Relaxed structures from a DFT study of the aqueous cleavage of the Hf-O bond of Hf(OH)3-OHf(OH)3 (a cluster model of HfO2) by F⁻; 4 further explicit waters

They can include metastable forms and fragments. Learned potentials proposed many of the starting structures.

The reactants' complex (1 F, 14 H, 2 Hf and 11 O atoms, charge -1, singlet), relaxed in B3LYP-D4 in a continuum of water:
28
pbc="F F F"
O 2.849 1.718 0.314
Hf 1.235 1.282 -0.896
O 1.563 3.011 -1.94
O -0.471 0.867 -2.085
O 0.726 -0.166 0.648
Hf -0.453 -1.995 0.487
O 0.685 -3.091 1.747
O -1.369 -0.972 2.346
O 0.491 -2.344 -1.244
F -2.227 1.213 1.412
O -0.273 2.443 0.377
O -1.959 -3.357 0.375
O -1.93 -0.561 -0.505
O 2.171 -0.169 -2.014
H 3.433 2.47 0.149
H 2.214 3.668 -1.659
H -0.341 0.425 -2.936
H 0.541 -3.173 2.699
H -2.076 -1.465 2.789
H 1.125 -1.676 -1.589
H -1.063 1.969 0.807
H -0.612 3.266 -0.007
H -1.748 -0.062 2.109
H -2.803 -3.193 -0.067
H -1.415 -0.025 -1.204
H -2.218 0.132 0.146
H 3.096 -0.372 -1.814
H 0.829 0.159 1.554

The products' complex (1 F, 14 H, 2 Hf and 11 O atoms, charge -1, singlet), relaxed in B3LYP-D4 in a continuum of water:
28
pbc="F F F"
O -3.896 -0.387 -0.302
Hf -2.11 -1.37 -0.502
O -1.093 0.33 -1.594
O -2.779 -3.019 0.486
O -1.567 -0.081 1.259
Hf 2.169 1.357 0.677
O 1.953 -0.609 -0.465
O 0.538 1.943 -0.523
O 3.57 1.796 -0.757
F 3.611 0.446 1.801
O -0.126 -2.044 -0.211
O 2.216 3.132 1.668
O 0.791 0.439 1.998
O -2.462 -2.067 -2.376
H -4.192 0.138 0.452
H -0.815 0.202 -2.512
H -2.205 -3.775 0.668
H 2.218 -0.626 -1.396
H 0.129 2.807 -0.376
H 4.446 1.4 -0.851
H 1.108 -1.198 -0.371
H 0.045 -2.729 0.451
H -0.428 0.997 -1.158
H 2.771 3.88 1.409
H -0.596 0.124 1.568
H 1.091 -0.186 2.672
H -2.275 -1.587 -3.194
H -2.113 0.688 1.476

An intermediate (1 F, 14 H, 2 Hf and 11 O atoms, charge -1, singlet), relaxed in B3LYP-D4 in a continuum of water:
28
pbc="F F F"
O -0.727 -0.004 1.913
Hf -1.357 1.49 0.269
O -2.325 2.401 1.805
O -2.83 0.109 -0.237
O -0.149 0.176 -1
Hf 1.642 -1.071 -0.935
O 0.56 -2.654 -1.653
O 1.116 -1.541 1.029
O 3.508 -1.844 -0.662
F 2.184 -0.49 -2.801
O -1.902 2.825 -1.16
O 2.419 0.945 -0.245
O -2.126 -2.519 -0.767
O 0.528 2.398 0.612
H -0.436 0.401 2.744
H -2.383 2.067 2.71
H -3.716 0.182 0.146
H 0.521 -2.854 -2.599
H 0.023 -0.639 1.623
H 3.826 -2.208 0.174
H -1.423 3.651 -1.307
H 3.167 0.934 0.37
H 1.75 -1.861 1.685
H 1.699 1.58 0.147
H -1.189 -2.52 -1.065
H -2.349 -1.574 -0.581
H 0.699 2.812 1.469
H -0.73 -0.192 -1.685

An intermediate (1 F, 14 H, 2 Hf and 11 O atoms, charge -1, singlet), relaxed in B3LYP-D4 in a continuum of water:
28
pbc="F F F"
O -1.76 -1.273 -1.58
Hf -1.073 0.725 -1.47
O 0.483 0.204 -2.748
O -0.167 2.601 -1.318
O -0.942 0.483 0.49
Hf -0.306 -0.69 1.972
O 1.362 -1.493 0.583
O -1.813 -0.396 3.302
O 1.041 0.693 2.656
F 0.335 -2.318 3.022
O 1.86 2.353 0.542
O -2.809 1.507 -2.198
O 2.593 0.182 -1.021
O -1.482 -2.262 0.786
H -1.761 -1.84 -2.362
H 0.443 -0.672 -3.158
H 0.175 3.083 -2.084
H 2.01 -2.088 0.989
H -2.465 0.307 3.181
H 1.788 0.462 3.225
H 1.085 2.489 -0.061
H 1.875 -0.87 -0.024
H -1.165 -3.177 0.776
H -3.563 0.931 -2.389
H 2.45 1.007 -0.493
H 1.888 0.217 -1.722
H 1.527 1.809 1.296
H -1.609 -1.973 -0.189

An intermediate (1 F, 14 H, 2 Hf and 11 O atoms, charge -1, singlet), relaxed in B3LYP-D4 in a continuum of water:
28
pbc="F F F"
O -1.586 -2.015 -0.951
Hf -1.164 -0.059 -1.492
O 1.056 -0.675 -1.683
O -0.243 2.014 -1.879
O -0.67 0.395 0.391
Hf 0.383 -0.284 1.948
O 1.95 -0.968 0.673
O -0.499 -2.379 1.401
O 1.277 1.558 2.261
F 1.392 -1.29 3.447
O -1.092 -0.285 -3.544
O -3.066 0.672 -1.557
O 1.545 2.829 -0.089
O -1.203 -0.105 3.272
H -1.182 -2.69 2.016
H 1.242 -1.442 -2.244
H 0.426 2.338 -1.203
H 2.404 -1.801 0.857
H -0.941 -2.332 0.49
H 2.053 1.633 2.834
H -0.332 -0.29 -4.139
H 1.483 -0.857 -0.761
H -1.158 -0.49 4.157
H -3.541 0.915 -0.751
H 1.489 3.778 0.093
H 1.455 2.382 0.802
H 0.136 2.182 -2.755
H -1.615 -2.736 -1.596

An intermediate (1 F, 14 H, 2 Hf and 11 O atoms, charge -1, singlet), relaxed in B3LYP-D4 in a continuum of water:
28
pbc="F F F"
O 0.23 0.905 1.846
Hf 0.659 1.642 -0.297
O 2.619 1.047 -0.013
O -1.626 2.002 -0.286
O 0.096 -0.19 -0.864
Hf -1.256 -1.611 -0.483
O 2.79 -1.574 0.53
O 0.65 -2.912 -0.308
O -2.885 -0.302 -0.455
F -2.162 -3.398 0.003
O -1.054 -1.262 1.61
O 0.74 3.467 0.671
O 0.835 2.445 -2.164
O -1.549 -2.182 -2.455
H -0.21 1.532 2.438
H 3.226 1.594 0.505
H -2.183 1.157 -0.333
H 3.614 -1.891 0.13
H 2.756 -0.594 0.323
H -2.002 2.556 0.414
H -1.69 -1.547 2.279
H 0.597 -3.722 0.222
H -0.327 0.036 1.85
H 0.394 3.733 1.532
H 1.47 -2.42 -0.003
H 0.962 3.394 -2.298
H -3.463 -0.3 -1.231
H -1.231 -1.606 -3.163
